First-principles data

Compound; Space group; Case; Method; Energy relative to the unstrained cell [meV/atom]; Mean in-plane stress, positive in tension [GPa]
Co5Ni; P2/m; +0.75% biaxial strain in the (001) plane; EAM (force field); 1.425; 2.647